DFT-r2SCAN run on Ti3SiC2 in No. 194, diffusion of interstitial Pd finished: QB(Pd, TS) from Bader charge analysis = -1.41 e, Pd magnetic moment at the saddle point = 0 Bohr magnetons, V_rel (saddle point) = 13.9 Å³, d_min(Pd-Si) at the TS = 2.24 angstrom, d_min(Pd-Ti) at the TS = 2.47 angstrom
r²SCAN on r²SCAN+rVV10 geometries run on adsorbate-free Pd (111) facet, surface Pd atom (bonded to 9 Pd, and to O of the adsorbate; 0.1 Å above the adsorbate-free surface's top heavy atom; one of 3 alike) beside intact adsorbed RuO4, surface coverage 0.95 nm⁻² finished: ground-state Bader charge of Pd = 0.17 e, Pd Bader charge (core-hole state, incl. hole charge) = 0.30 e
DFT-r2SCAN run on NiSi2 in No. 225, single additional Pd atom, on a Ni site, having kicked out the Ni atom finished: net Bader charge of palladium = -1.30 e, Pd magnetic moment = 0 Bohr magnetons, V_rel = 15.3 Å³, shortest palladium-silicon distance = 2.43 angstrom, shortest palladium-nickel distance = 2.73 angstrom
DFT-r2SCAN run on HfC in Fm-3m, Pd migration by the interstitial mechanism finished: net atomic charge of Pd from Bader analysis, lowest-energy state = -1.01 e, m_Pd, lowest-energy state = 0 Bohr magnetons, relaxation volume Ω_rel of the lowest-energy state = 21.3 Å³, closest Pd-C contact in the lowest-energy structure = 2.15 angstrom, closest Pd-Hf contact in the lowest-energy structure = 2.53 angstrom
DFT-r2SCAN run on interstitial Pd in amorphous Ta75Si25, inserted into the largest voids, then relaxed, average over sites (remark: a learned potential made the glass) finished: Bader effective charge of Pd at its stable site, positive for electron loss = -1.32 e, Pd Bader volume at the local minimum = 18.0 Å³, Pd magmom, relaxed site = 0 Bohr magnetons, d_min(Pd–X) at rest, X = any neighbouring atom = 2.40 angstrom
DFT-r2SCAN run on interstitial Pd in amorphous Pd80Si20, inserted into the largest voids, then relaxed, average over sites (remark: a learned potential made the glass) finished: net atomic charge of Pd from Bader analysis, saddle point of the easiest hop = -0.38 e, Bader volume of Pd at the saddle point of the lowest-barrier hop = 16.1 Å³, magnetic moment on Pd at the transition state for the lowest-energy-barrier hop = 0 Bohr magnetons, NN distance of Pd (saddle point, lowest-barrier hop) = 2.30 angstrom
DFT-r2SCAN run on NbB2 in No. 191, vacancy-assisted Pd migration, on the Nb sublattice, in a pair with one Nb vacancy finished: QB(Pd, TS) from Bader charge analysis = -0.23 e, Pd magnetic moment at the saddle point = 0 Bohr magnetons, V_rel (saddle point) = 4.1 Å³, d_min(Pd-B) at the TS = 2.15 angstrom, d_min(Pd-Nb) at the TS = 2.66 angstrom